rhombohedral W4TiC5 (R-3m) by DFT (r2SCAN) -> bulk modulus 374 GPa
monoclinic GaLuSrSiO6 (P21/c) by DFT (r2SCAN) -> bulk modulus 115 GPa
monoclinic V4TlSe4S4 (Cm) by DFT (r2SCAN) -> bulk modulus 26 GPa
trigonal TaSbO4F2 (P32) by DFT (r2SCAN) -> bulk modulus 39 GPa
cubic Os3ReHf4 (Im-3m) by DFT (r2SCAN) -> bulk modulus 233 GPa
Ru2Al2Si (I4/mmm) by DFT (r2SCAN) -> bulk modulus 212 GPa
trigonal Y7Ir16O48B (P31m) by DFT (r2SCAN) -> bulk modulus 145 GPa
triclinic Al13MgNaTe20 (P1) by r²SCAN+rVV10 -> bulk modulus 22 GPa
trigonal Ti35N36 (P-31m) by DFT (r2SCAN) -> bulk modulus 289 GPa
hexagonal Ni6ScGe4 (P-6m2) by DFT (r2SCAN) -> bulk modulus 169 GPa
monoclinic In3Bi2O4F7 (P2/c) by r²SCAN+rVV10 -> bulk modulus 112 GPa
cubic AlIr (P213) by DFT (r2SCAN) -> bulk modulus 227 GPa
rhombohedral Au2Ti3C2 (R-3m) by DFT (r2SCAN) -> bulk modulus 171 GPa
monoclinic Ni4LiO8 (C2/m) by r²SCAN+U -> bulk modulus 74 GPa
orthorhombic Ni2FeTe (Cmcm) by DFT (r2SCAN) -> bulk modulus 79 GPa
monoclinic Nb3Ca2CsO10 (P21/c) by DFT (r2SCAN) -> bulk modulus 90 GPa